Computed values

clean (110) surface of tungsten, (cyclopentadienyl)tris(dimethylamido)hafnium adsorbed on a full inhibitor layer of butanethiol (bound by BuSH → C4H9* + S* + ½ H2; 2.7 per nm²), less one molecule per cell,, 1.48 nm² supercell, gas pressure 10 Pa | transition-state theory on optB88-vdW//r2SCAN+rVV10 (remark: not checked against measurements; with estimated vibrations) | log10 of the equilibrium fractional coverage by the intact molecule, ignoring reactions (250 °C): -6.9
hexagonal gallium(III) nitride, substitutional Os impurity at the Ga site (Os(Ga)), spin-polarized, total moment 1 μB at charge state +2 and 0 μB at charge state +1 | DD-r2SCAN (remark: such values missed their lab check) | relaxation energy (charge +2, from the geometry of charge +1): 0.51 eV | Huang Rhys factor (charge +2, from the geometry of charge +1): 10 | effective phonon energy (charge +2, along the +2/+1 configuration coordinate): 42 meV | relaxation energy (charge +1, from the geometry of charge +2): 0.53 eV | Huang Rhys factor (charge +1, from the geometry of charge +2): 11 | effective phonon energy (charge +1, along the +2/+1 configuration coordinate): 42 meV
Mo (Im-3m), Ga on Mo's site next to a vacancy of Mo, in the lowest form on its migration path | PBEsol (remark: this method missed its lab check) | lowest principal value of the elastic dipole (positive if it expands the crystal): -13.4 eV | middle principal value of the elastic dipole (positive if it expands the crystal): -11.6 eV | highest principal value of the elastic dipole (positive if it expands the crystal): -11.6 eV
amorphous SiO2 with 4.1 OH per nm², band of the O-H stretch of hydrogen-bonded OH bonded to Si (the lower in wavenumber of 2 such; one mode per cell) at the reacting site before the step O-H* + SiH3(NiPr2) → O-SiH3* + HNiPr2, 1.5 nm² cell | rev-vdW-DF2 (remark: one small patch, and a learned potential made the glass) | mean length of the stretching bonds: 0.985 Å
Na3AgIn2 (Fd-3m), r2SCAN structure | r2SCAN+SOC | mean Fermi velocity: 4.30 ×10⁵ m/s
amorphous Ta2O5 surface with an OH density of 4.7 nm⁻², reaction Mo(C6H6)2 → Mo(C6H6)* + C6H6, 1.27 nm² supercell, gas pressure 10 Pa | transition-state theory on r2SCAN+rVV10 (remark: this method missed its lab check on sticking probabilities; a lower path may exist; a structure isn't fully relaxed; one patch of a glass that a learned potential made; the products lie above the transition state; the slab has a lower form; with estimated vibrations) | log10 of the prefactor of the reaction from the adsorbed state in s⁻¹ (250 °C): 11.9 | log10 of the rate constant of the reaction from the adsorbed state in s⁻¹ (250 °C): -5.7
H-covered (000-1) surface of the 4H polytype of SiC, with bilayer steps, reaction SiH2(g) + H* → SiH3* (insertion in a surface bond) at a surface Si atom at a step's edge, 2.62 nm² supercell | transition-state theory on ωB97M-V//r2SCAN+rVV10 (remark: not checked against measurements; a structure isn't fully relaxed) | log10 of the rate of crossing the barrier in s⁻¹ (from the gas at 1 Torr, per free site, 1100 °C): 4.7 | log10 of the rate of crossing the barrier in s⁻¹ (from the gas at 1 Torr, per free site, 1350 °C): 4.4 | log10 of the rate of crossing the barrier in s⁻¹ (from the gas at 1 Torr, per free site, 1600 °C): 4.3
bare monoclinic ZrO2(-111), reaction Zr* + CH3COOH(g) → Zr(CH3COO)* + H* (on O) at a top Zr atom (originally bonded to 6 O), 1.33 nm² cell | ωB97M-V//r2SCAN+rVV10 (remark: not checked against measurements) | reaction energy of the ligand's uptake: -2.92 eV
non-crystalline InGaZnO4, Ga atom (with a share of the trapped electrons; neighbours O at 1.84, 1.87, 1.90 and 1.91 Å; nearest metal In at 3.07 Å; 2.26 Å from the defect) at an O vacancy (charge 0; the missing O was bonded to 1 In, 1 Ga and 1 Zn; nearest metals In at 1.8 Å, Zn at 1.9 Å, Ga at 2.3 Å, In at 2.9 Å and In at 3.5 Å) | LAK on r2SCAN geometries (remark: such values missed their lab check; a learned potential made the glass) | quadrupole coupling C_Q of ⁷¹Ga: 32.5 MHz | field-gradient asymmetry η: 0.54
metal-ferroelectric-metal stack of (001)-oriented P4mm PbTiO3 and Pt(001) electrodes at zero bias, 17 cation planes thick, ending in TiO2, fcc Pt strained to fit the film, abrupt single-domain model, with Sn in place of all the outermost cations at its top interface | PBEsol on r2SCAN+rVV10 geometries (remark: not checked against measurements) | energy difference between the polarities (polarized up minus down): -1.95 J/m²
single Mo adatom on Co(0001) with 0.25 ML Ta substituted into the top layer | transition-state theory on RPBE (remark: not checked against measurements; the added element's arrangement is assumed; the prefactor is assumed, and may be tenfold off) | rate per path of exchange with a surface atom (25 °C): 2.9e-14 s⁻¹ | rate per path of exchange with a surface atom (100 °C): 5.7e-09 s⁻¹ | rate per path of exchange with a surface atom (250 °C): 0.0063 s⁻¹ | rate per path of exchange with a surface atom (400 °C): 14 s⁻¹
beta-Si3N4 (0001) surface, 6.0 NH2/nm² + 6.0 NH/nm², reaction Ru(chd)(CO)3 → Ru(chd)(CO)2* + CO (neutral ligand's displacement; chd = 1,3-cyclohexadiene), 1.50 nm² supercell | ωB97M-V//r2SCAN+rVV10 (remark: not checked against measurements) | adsorption energy before reaction (negative if bound): -0.63 eV | reaction energy (from the separated reactants to the separated products): 0.23 eV | reaction energy (from the separated reactants to the separated products, at the best site found): 0.13 eV | reaction energy (from the separated reactants to the adsorbed products, before desorption): 0.15 eV | desorption energy of the gaseous product: 0.08 eV
wz-ZnO:Li,Y with 16.7% Li and 16.7% Y as percentages of all cation sites, fully relaxed Zn32Li8Y8O48 supercell, one special quasi-random structure | r2SCAN+rVV10 (remark: not checked against measurements) | lattice constant a: 3.331 Å | lattice constant c: 5.066 Å
BuPO3H2 adsorbed on hydroxylated α-Al2O3(0001), with 15.3 bridging OH per nm², coverage 0.73 per nm², intact | rev-vdW-DF2//r2SCAN+rVV10 (remark: not checked against measurements) | adsorption energy (negative if bound): -1.45 eV
RhSi (rhodium monosilicide) (P213), random distribution of Si on the Rh sublattice, defect-to-lattice-site ratio 6.2:100, corresponding to 12% of the rhodium positions | PBEsol (remark: the lattice partly rebuilt itself on relaxing; a cell changed shape, which a film might not allow; not fully relaxed) | density: 7.61 g/cm³ | volume change from the perfect crystal with as many sites (uncertain by 0.5 points or more): 3.9 %
isolated Co atom on a suspended pristine 1T-ZrS2 monolayer | r2SCAN+rVV10 (remark: this method missed its lab check) | binding energy (at its deepest site, against the free atom, positive if bound): 3.80 eV | energy relative to the free atom (at the transition state for passing through): -1.60 eV | energy relative to bulk Co (at its deepest site): 1.09 eV | energy relative to bulk Co (at the transition state for passing through): 3.30 eV